First-principles data

- hexagonal FrMnBr3 (space group P6_3/mmc, hexagonal): PBEsol (remark: not the ground state) electron effective mass 1.37 m_e
- monoclinic SrOBr (space group C2/m, monoclinic): mBEEF (remark: doubtful) electron effective mass 1.75 m_e
- orthorhombic CdMg2S2Se (space group Imm2, orthorhombic): r²SCAN+D4 electron effective mass 0.23 m_e
- Cs4RbCuO2S (space group P4/mmm): r²SCAN+D4 electron effective mass 0.59 m_e